DFT results

Ta5Fe6Al in Immm was studied in r2SCAN meta-GGA, where its cell volume per atom equals 13.9 Å^3/atom.

Ti2Pd2Zn in P4/mbm was studied in r2SCAN meta-GGA, where its hyperbolic window width equals 0.00 eV and its absorptive part ε2 of the interband dielectric function averaged from 800 to 2500 nm equals 46.

Within r²SCAN shifted to the HSE06 gap, CaRhF6 in R-3 is found to have a calculated optical absorption onset relative to Eg of 0.13 eV, a direct absorption edge (α = 10 μm⁻¹) of 2.38 eV, a linear absorption coefficient (direct transitions, 589 nm) of 0.00 per μm and a limiting efficiency of a 0.5-micrometre-thick solar cell based on the direct absorption spectrum of 5.3 %.

Ba3GdFe2O9 in P3m1 was studied in HSE06 hybrid DFT, where its calculated band gap equals 0.90 eV.

Li3Mg2F7 in Cmc2_1 was studied in r2SCAN meta-GGA, where its hole eff. mass (a direction) equals 13 mₑ, its hole eff. mass (b direction) equals 14 mₑ and its hole effective mass along [001] equals 24 mₑ.

Within r2SCAN meta-GGA, Hf2Rh3In in P4/mmm is found to have a reflection dip wavelength λ_dip of 520 nm and a dip reflectance of 38 %.

Within r2SCAN meta-GGA, SrNi2P in R-3m is found to have a product of resistivity and electron mean free path along the least favourable axis of 188 ×10⁻¹⁶ Ω m².

Within r2SCAN meta-GGA, CeAcPa2O8 in I-4m2 is found to have a 5d orbital population per Ce atom (occupied states) of 1.1, an occupied Ce 5d band center relative to the valence band maximum of -5.51 eV, a 4f orbital population per Ce atom (occupied states) of 1.1, an occupied Ce 4f band center relative to the valence band maximum of -0.86 eV, a 6d orbital population per Ac atom (occupied states) of 1.1 and an occupied Ac 6d band center relative to the valence band maximum of -5.47 eV.